HSE06 hybrid DFT run on m-HfO2, Nb dopant on a Hf site paired with interstitial H, charge +1, spin 1/2, about C1 symmetry, nucleus: Hf with 7 O at 2.04 to 2.24 Å, 3.41 Å from the atom with the most spin (remark: hardly checked against measurements for such a metal; the isotropic part lacks core polarization) finished: isotropic hyperfine coupling constant of ¹⁷⁷Hf = 8.19 MHz, dipolar ¹⁷⁷Hf hyperfine coupling constant T (A∥ = a_iso + 2T) = 0.25 MHz